First-principles data

compound & symmetry & case & method & remark & static dielectric constant & expt. \\
\hline
Sr4SbBr5 & C2/m, monoclinic & - & r²SCAN+D3(BJ)-ATM & - & 7.2 & - \\
GaAsSSe3 & P1, triclinic & - & DFT-PBEsol & doubtful & 17.9 & - \\
aluminum arsenide & - & under biaxial strain of -2% in the (111) plane & DFT-PBEsol & - & 11.3 & unstrained AlAs (zincblende, F-43m): static permittivity 10.1 (300 K) \\
ZnCdGa4O8 & C2/m, monoclinic & sheared by +2.4% between the [001] and [010] axes & DFT (r2SCAN) & - & 12.6 & - \\
ZnHfO3 & R3c, rhombohedral & constrained to the ZnTiO3 lattice & DFT-PBEsol & - & 16.7 & - \\
LiLuNiSn & F-43m & - & DFT (LDA) & doubtful & 28.5 & - \\
SrCaIn4O8 & F-43m, cubic & constrained to the SrCaSc4O8 lattice & DFT-PBEsol & - & 8.9 & - \\
Li2Mg2TlGaO6 & C2, monoclinic & - & DFT (r2SCAN) & - & 20.3 & - \\
KNa2H3F6 & C2/m, monoclinic & - & r²SCAN+D4 & - & 5.6 & - \\
ScSnIO6 & P312, trigonal & - & DFT-PBEsol & doubtful & 33.5 & - \\
K2LiScI2Br4 & I4/m & - & DFT (r2SCAN) & - & 12.3 & - \\
Na2HgTe2 & I4/mmm & - & DFT (r2SCAN) & - & 7.9 & - \\
Cd4ZnS4Se & R3m, rhombohedral & +3.6% (0001) biaxial strain, out-of-plane dimension fixed & DFT-PBEsol & doubtful & 11.4 & - \\
CsRbTlInO4 & P2/m & - & DFT (r2SCAN) & - & 13.4 & - \\
Li2BaSrSb2 & P-3m1, trigonal & - & DFT-PBEsol & doubtful & 26.8 & - \\
Mg2Zn2Se3S & C2, monoclinic & - & DFT (r2SCAN) & - & 7.9 & - \\